Computed values

Task: estimate the r2SCAN result for Pt3NiCaS5O3 (space group No. 8) (remark: not the ground state).
Answer: volume 19 Å³ per atom